| compound | case | method | TS distance between the two C atoms that become bonded [Å] | d(Cl–C) at the TS (bond formed) [Å] | TS bond length of the C–Cl bond that is cleaved [Å] | lower bound on ν_imag at the transition state [cm⁻¹] |
|---|---|---|---|---|---|---|
| 4H-polytype SiC, (0001) surface with bilayer steps, remaining dangling bonds terminated by H | reaction CH3Cl(g) → CH3* + Cl* (dissociative adsorption) at two neighbouring atoms of a step's edge (bare C and bare C), surface supercell of 2.62 nm² | r2SCAN+rVV10 | 3.32 | 1.84 | 2.26 | 512 |